First-principles data

| Formula | Symmetry | Functional | Result |
|---|---|---|---|
| SrCa3S2Cl4 | Pm | r²SCAN+D3(BJ) | mean distance from Ca to its 6 nearest neighbours 2.802 Å; mean distance from Sr to its 6 nearest neighbours 2.914 Å |
| Sr2CaGa2P4 | P1 | HSE06 | mean distance from Ca to its 6 nearest neighbours 3.051 Å |